Q: What does PBEsol give for tetragonal Y2Sc5GaN8 [#123] ((001) in-plane biaxial strain of +2%)?
A: The lattice constant a is 4.680 Å, the lattice constant c is 8.895 Å, the density is 4.981 g/cm³, the mean distance to the nearest neighbour is 2.190 Å, the shortest distance from Sc to its first shell of neighbours is 2.159 Å and the longest distance from Sc to its first shell of neighbours is 2.342 Å.

Task: estimate the PBE result for Li2Be2CTe [P4mm] (at 20 GPa).
Answer: lattice constant a 3.225 Å, lattice constant c 6.066 Å, density 4.516 g/cm³, mean distance to the nearest neighbour 2.014 Å, shortest distance from C to its first shell of neighbours 1.756 Å and longest distance from C to its first shell of neighbours 1.756 Å

Q: What does PBEsol give for tetragonal TlKPb2I6 [#123]?
A: The lattice constant a is 6.201 Å, the lattice constant c is 12.47 Å, the density is 4.915 g/cm³ and the mean distance to the nearest neighbour is 3.342 Å.

Q: What does PBE+U give for rhombohedral Cs2Ni3PbF12 [#166]?
A: The lattice constant a is 7.465 Å and the lattice constant c is 19.22 Å.